First-principles data

Calculations on orthorhombic Ag₂Cs₂GeS₄ in Pccm, No. 49 (element: Ag, temperature: 600, vacancies: 0) with PET-MAD corrected by r2SCAN, by classical dynamics yield a log Ag tracer diffusivity (or upper bound) in the defect-free crystal at 600 K of -5.59 log₁₀ of cm²/s, a log σ_ion (or upper bound) for Ag in the ideal lattice from DFT-corrected MLIP MD at T = 600 K of -0.90 S/cm and an activation energy for Ag diffusion in the perfect crystal from MD with a DFT-corrected potential of -0.03 eV.